DFT results

Ni1 S6 Ta2 [P42/mnm]
functional: HSE12
remark: doubtful
theoretical bandgap energy: 0.8 eV